crystal & symmetry & functional & remark & energy of mixing from SrLuF5 and SrLaF5 in the C2/c structure [meV/atom] \\
\hline
LuLaSr$_2$F$_{10}$ & #5 & SevenNet-0 (machine-learned potential) & doubtful: the cell and its end members may not have kept one structure & 11.21 \\